Calculated properties

* unsaturated bond on a Ge atom bonded to three other Ge atoms, close to the interface of GeO2 on Ge(001), 1.5 Å into the Ge from interface 2, total charge 0, reaction: Ge• + HF → Ge-F + H: HSE06 + transition-state theory with a kT/h prefactor (remark: one path at one site in one model; the released atom ends up bonded, not free; more than one step, with one saddle converged; the reactants have a lower arrangement; not checked against measurements) log₁₀ of the forward reaction rate (s⁻¹) including zero-point energy at 125 °C -1.8, log₁₀ of the forward reaction rate (s⁻¹) including zero-point energy at 400 °C 4.4
* gas-phase dissociative electron attachment e⁻ + Mg(iPr)Cl → MgCl⁻ + iPr: ωB97M-V//ωB97X-D3(BJ) (remark: not checked against measurements) thermodynamic energy threshold E_thr at 0 K 0.62 eV
* m-HfO2, substitutional Nb on the Hf site (NbHf), defect charge of +1: DFT (PBEsol) on-site force constant of Nb along the softest direction 27.1 eV/Å², on-site force constant of Nb along the intermediate principal axis 27.5 eV/Å², on-site force constant of Nb along the stiffest direction 29.2 eV/Å²
* amorphous ZrO2 on amorphous Al2O3, Zr atom (bonded to 6 O at 2.01 to 2.45 Å; 2.2 Å from the defect's centre; 2.8 Å into the amorphous ZrO2 from the interface) at an O vacancy (charge 0; 1.7 Å into the amorphous ZrO2 from the interface) in a stack: HSE06 hybrid DFT (remark: one small model of the interface) q_Zr (IAO, ground state) 1.48 e
* beta′-RuTa, cell and coordinates from the r²SCAN meta-GGA: DFT (PBEsol) (remark: the lattice has imaginary phonons at 295 K in one or more functionals) areal ballistic conductance for transport normal to the (001) plane 1.38 ×10¹⁵ S/m², areal ballistic conductance for transport normal to the (100) plane 1.14 ×10¹⁵ S/m², areal ballistic conductance for transport normal to the (110) plane 1.15 ×10¹⁵ S/m², areal ballistic conductance for transport normal to the (101) plane 1.33 ×10¹⁵ S/m², areal ballistic conductance for transport normal to the (111) plane 1.30 ×10¹⁵ S/m²
* [Zr(CH3O3S)(OH)3(H2O)2] in water, octahedral, singlet, ligand bound by 1 sulfuryl O; ligand, in any protonation state: methanesulfonate: ωB97M-V/SMD//B3LYP-D4 with 12 explicit outer waters sum of IAO charges on the outer-shell water molecules 0.10 e
* polar Pca2₁ phase of Hf0.5Zr0.5O2 with 3.12 cat.% La and 3.12 cat.% Ta, σ = 0, one Hf15Zr15LaTaO64 SQS supercell, coherent polarization reversal with polar/spacer layer exchange: r²SCAN+rVV10 (remark: this method missed its lab check; another path to the same state is lower; real films switch at far lower fields) intrinsic coercive field for forward switching, from the steepest slope of the energy path 13.4 MV/cm, E_c,int from the path's maximum slope, backward direction 14.4 MV/cm
* amorphous indium gallium zinc oxide with an atomic ratio of In:Ga:Zn = 1:3:2, O atom (bonded to 2 Ga and 1 Zn; 2.87 Å from the defect) at interstitial H (charge +1; as a hydroxyl; nearest metals Ga at 2.5 Å, Zn at 2.6 Å, Zn at 2.6 Å, Zn at 2.7 Å and Zn at 2.7 Å): LAK on r²SCAN geometries (remark: such values missed their lab check; a learned potential made the glass) NQCC C_Q for ¹⁷O 4.45 MHz